{"compound": "KCdP", "space_group": "P-6m2", "method": "an optimally tuned hybrid (PBE-based, with a spin-orbit correction)", "theoretical excess of the least direct gap over the band gap, by the optimally tuned hybrid [eV]": 0.12}
{"compound": "Rb2CrCl4", "space_group": "I4/mmm", "method": "r2SCAN", "net moment [μB/atom]": 0.57}
{"compound": "rock-salt MnN", "space_group": "Fm-3m", "system": "double counting: fixed, kelvin: 600", "method": "PBEsol+DMFT at 600 K with a fixed double counting, paramagnetic", "paramagnet's gap by DMFT [eV]": 0.0, "paramagnet's largest lasting local moment along one axis by DMFT [μB]": 3.4, "largest instantaneous local moment along one axis by DMFT [μB]": 3.63}
{"compound": "ScMgSi", "space_group": "P4/nmm", "method": "r2SCAN", "energy of formation [eV/atom]": -0.45}
{"compound": "AsCl3", "space_group": "Pnma", "method": "r2SCAN+D4", "lattice energy [kJ/mol]": 53.8}
{"compound": "K3Pb2F11", "space_group": "I4/mmm", "method": "r2SCAN", "energy of formation [eV/atom]": -2.50}
{"compound": "NbBr4", "space_group": "Cc", "system": "spin polarization neglected", "method": "r2SCAN+rVV10", "energy of formation [eV/atom]": -1.01}
{"compound": "LiBeSb", "space_group": "P63mc", "method": "r2SCAN", "shear modulus [GPa]": 50.5, "Young's modulus [GPa]": 118}